| Crystal | System | Functional | Remark | Thermodynamically stable charge state with E$_{F}$ at the 4H-SiC valence band maximum [e] | q at E$_{F}$ = E$_{CBM}$ (4H-SiC) [e] |
|---|---|---|---|---|---|
| Si dangling bond with three C neighbors and an added O atom near the polar 4H-SiC/SiO$_{2}$ interface | distance from interface 1 0.8 Å, within 4H-SiC, (0001) Si-face in contact with SiO$_{2}$ | r2SCAN meta-GGA | one site in one model; shallow levels aren't counted; a lower structure may be missing; the passivant also bonds to other atoms; the defect moves or rebonds away from this site | 1 | -1 |